Formula & Space group & Functional & Result \\
\hline
CaGa2Se2Te2 & Cccm & PBEsol & B$_0$ 34 GPa \\
Li$_2$BiSbS$_2$Cl$_4$ & Amm2 & r2SCAN+D3(BJ) & E$_{form}$ -1.27 eV per atom \\